Computed values

r2SCAN+rVV10 run on InGe6Te8 in R-3, #148 finished: bulk modulus B = 24 GPa
r2SCAN meta-GGA run on La2NiPdSi4 in Amm2, #38 finished: bulk modulus B = 113 GPa
r2SCAN meta-GGA run on YRuGe in I4/mmm, #139 finished: bulk modulus B = 94 GPa
r2SCAN meta-GGA run on La2CuGa in Fm-3m, #225 finished: bulk modulus B = 54 GPa
r2SCAN meta-GGA run on CoAu2Zn5 in I4/mmm finished: bulk modulus B = 124 GPa
r2SCAN meta-GGA run on Sc4GaS3 in I4/mmm, #139 finished: bulk modulus B = 94 GPa
r2SCAN+rVV10 run on K2NaBP2 in C2/m finished: bulk modulus B = 23 GPa
r2SCAN meta-GGA run on YCuSi in P-6m2, #187 finished: bulk modulus B = 103 GPa
r2SCAN meta-GGA run on YZn10Ga2 in Fmmm, #69 finished: bulk modulus B = 87 GPa
r2SCAN meta-GGA run on La6Mg23P in Fm-3m finished: bulk modulus B = 41 GPa
r2SCAN+U run on Ba2YFe3O8 in P4/mmm, #123 finished: bulk modulus B = 144 GPa
r2SCAN meta-GGA run on Y3Zn2Ga in P-3m1 finished: bulk modulus B = 67 GPa
r2SCAN meta-GGA run on Nb3CAs in Cmcm, #63 finished: bulk modulus B = 207 GPa
r2SCAN+rVV10 run on Rb6Sn5I6F10 in C2/m, #12 finished: bulk modulus B = 19 GPa
r2SCAN+rVV10 run on C9H17NO6 in P2_1, #4 finished: bulk modulus B = 22 GPa
r2SCAN meta-GGA run on LiBa3Ir2O9 in P63/mmc finished: bulk modulus B = 89 GPa
r2SCAN meta-GGA run on Ag3CuSe2 in I4_132, #214 finished: bulk modulus B = 49 GPa
r2SCAN meta-GGA run on MnCo3Zn in Cmcm, #63 finished: bulk modulus B = 160 GPa
r2SCAN+rVV10 run on TlSbTe2 in R-3m, #166 finished: bulk modulus B = 36 GPa
r2SCAN+rVV10 run on C5H5CuIN3O in C2/c, #15 finished: bulk modulus B = 17 GPa
r2SCAN meta-GGA run on NdCoSi in P4/nmm, #129 finished: bulk modulus B = 68 GPa
r2SCAN meta-GGA run on ErPdGa2 in Cmcm, #63 finished: bulk modulus B = 111 GPa
r2SCAN+U run on Ag2FeGaO4 in P-3m1, #164 finished: bulk modulus B = 154 GPa
r2SCAN+U run on MnInO3 in P63/mmc finished: bulk modulus B = 189 GPa